{"compound": "monoclinic ZrO2", "space_group": "P21/c", "system": "C on O's site next to Y on Zr's site, charge 0, spin 1/2, on the O site with 3 Zr at a mean 2.09 Å, about C1 symmetry, nucleus: Zr with 6 O at 2.09 to 2.31 Å and 1 C at 2.25 Å, 2.25 Å from the atom with the most spin", "method": "PBEsol on HSE06 geometries", "remark": "the isotropic part lacks core polarization", "⁹¹Zr anisotropic hyperfine coupling constant b (A∥ = a + 2b) [MHz]": -1.51}